DFT results

* otherwise H-covered Si(001)-2×1, band of the Ge-H stretch of GeH bonded to Ge and two Si (one mode per cell) at the reacting site after the step SiH3CH3(g) → SiH2CH3* + H* (at the two atoms of one dimer (bare Ge and bare Ge)), 2.4 nm² cell: PBEsol (remark: not checked against measurements; the product may have lower forms) IR intensity per cell with the field normal to the surface 18 km/mol
* hydroxylated (101) face of α-cristobalite SiO2 with 4.9 OH nm⁻² present as single silanols, band of the antisymmetric deformation of CH3 bonded to Si (6 modes per cell) at the reacting site before the step O-SiMe3* + HfCl4 → O-HfCl3* + SiMe3Cl (earlier: SiMe3(NMe2) binds at O-H and loses NMe2 as HNMe2), cell area 1.6 nm²: PBEsol (remark: not checked against measurements) IR intensity per cell with the field normal to the surface 11 km/mol
* hydroxyl-covered (0001) face of alpha-Al2O3 with 15.3 bridged OH groups/nm², band of the O-H stretch of OH bonded to two Al (2 modes per cell) at the reacting site before the step O-H* + (O)2HfCl2* → (O)3HfCl* + HCl (earlier: HfCl4 binds at O-H and loses Cl as HCl, then the grafted group loses Cl as HCl to another O-H), cell area 1.4 nm²: r2SCAN+rVV10 (remark: not checked against measurements) IR intensity per cell with the field normal to the surface 25 km/mol
* hydroxylated monoclinic HfO2(-111), with 2.3 terminal OH and 2.3 bridging OH per nm², band of the antisymmetric Mo-O stretch of O bonded to Hf and Mo (the higher in wavenumber of 2 such; 2 modes per cell) at the reacting site after the step O-H* + O-MoO2Cl* → (O)2MoO2* + HCl (earlier: MoO2Cl2 binds at O-H and loses Cl as HCl), 1.3 nm² cell: PBEsol (remark: not checked against measurements; other bonds also changed, which the equation doesn't show; the product may have lower forms) IR intensity per cell with the field normal to the surface 5.0 km/mol
* (10-10)-oriented β-Si3N4 with 4.5 NH2 and 4.5 NH surface species per nm², band of the symmetric N-C stretch of CH3 bonded to N (3 modes per cell) at the reacting site after the step N-H* + Hf(NMe2)4 → N-Hf(NMe2)3* + HNMe2, cell area 1.3 nm²: PBEsol (remark: not checked against measurements; the product may have lower forms; rough, from few k-points) integrated IR absorption intensity per cell, summed over both in-plane polarisations 590 km/mol
* bare Ir(111) surface, band of the bend of CH bonded to two C and Ru (the 5th highest in wavenumber of 6 such; 2 modes per cell) at the reacting site after the step RuCp2 → Ru(C5H5)* + C5H5*, cell area 1.0 nm²: r2SCAN+rVV10 (remark: not checked against measurements; the product may have lower forms) IR intensity per cell with the field normal to the surface 0.1 km/mol
* bare Mo(110) surface, band of the antisymmetric deformation of CH3 bonded to N (the higher in wavenumber of 2 such; 2 modes per cell) at the reacting site before the step NMe2* → NMe* + CH3* (earlier: NMe2 is adsorbed alone), cell area 1.1 nm²: r2SCAN+rVV10 (remark: not checked against measurements) IR intensity per cell with the field normal to the surface 8.6 km/mol
* TiN(111) capped by a complete O layer occupying the sites the next N layer would take, one O in three bearing H, band of the rock of CH3 bonded to Si (mixed with the antisymmetric Si-C stretch of CH3 bonded to Si; the 2nd highest in wavenumber of 3 such; 2 modes per cell) at the reacting site after the step O-H* + SiMe3(NMe2) → O-SiMe3* + HNMe2, cell area 0.9 nm²: r2SCAN+rVV10 (remark: not checked against measurements; an idealized termination; the product may have lower forms) IR intensity per cell with the field normal to the surface 0.0 km/mol